InAl6P5As2 in Imm2, V_P (q = 0) defect (site 1 of 5), 28-atom supercell, referenced to the pure elements by PET-OMat-S (machine-learned potential) => E_form 3.84 eV
Sn2Pt2S7Se in Cm, free-standing 2D crystal, thickness of 2 layers by DFT (LDA) (remark: doubtful) => ionisation energy 6.50 eV
ZrNbCN in R3m, B_C defect, dopant: B, 14.3% by DFT-PBEsol => density of states within about 0.4 eV of the Fermi energy 0.320 states/eV per atom
AlOCl in Pmmn, F_O defect, 1/8 substitution by r²SCAN+D3(BJ) => theoretical largest gap near EF 3.158 eV, theoretical E_LUMO − E_HOMO 1.702 eV
Ti2HfCN2 in Imm2 by PET-MAD-S 1.6 (machine-learned potential) => heat of formation -1.70 eV atom⁻¹
K2NiF4-type Sr2FeO4, (001) surface, 6.2 Å thin film by DFT-PBE => WF 2.48 eV
Cu2Al3 in R-3m by DFT-PBE => density of states within about 0.4 eV of the Fermi energy 0.325 states/eV per atom
NbVO5 in Pmn21, (100) surface, 3.7 Å film by PET-MAD-S 1.6+D3(BJ) (machine-learned potential) => γ_surf 0.67 J/m²
Ta2PdS6, sheet by DFT-PBE => WF 5.49 eV
CsKH2F4 in I422, (100) surface, 8.9 Å thin film by PBE+D3(BJ) (remark: doubtful: the cells may differ in a second way, such as a distortion that only some of them made, so their differences needn't come from the stated change) => electron affinity χ 1.11 eV
WMoSeTe3 in P3m1, Cl_Te defect (site 1 of 3), 1/12 substitution by rev-vdW-DF2 => unit-cell edge length a 3.452 Å, unit-cell edge length c 13.85 Å, average distance from the impurity site to the 3 nearest atoms 2.499 Å, change in cell volume per atom -1.109 %
MnFeNi2 in I-4m2 by MACE-MPA-0 (machine-learned potential) (remark: not the ground state) => elastic stiffness coefficient c44 115.5 GPa, ν (Hill average) 0.270, longitudinal sound speed in the polycrystalline material 5.807 km s⁻¹, vt (polycrystal) 3.260 km s⁻¹, θD from the mean sound velocity 476.5 K
ScAlO3 in C2/m, (001) surface, 17.3 Å film by SevenNet-l3i5+D3(BJ) (machine-learned potential) => γ_surf 1.88 J/m²
MgO in Fm-3m, (110) surface, 8.8 Å film by rigid-ion Morse (force field) => γ_surf 2.02 J/m²; vs experimental value: MgO (Fm-3m): mean surface energy 1 J/m² (298 K, in vacuum or inert gas)
SiAl2 in I4/mmm, Zn_Al defect, 1/18 substitution by DFT (LDA) (remark: doubtful: it includes the strain energy of another functional's geometry) => energy of substitution 0.24 eV
TaGa2Ag in Fmmm by DFT-PBE => theoretical density 10.42 g cm⁻³, avg. NN distance rNN 2.862 Å, average distance d_avg from Ga to the 12 nearest atoms 2.892 Å, average distance d_avg from Ag to the 12 nearest atoms 2.892 Å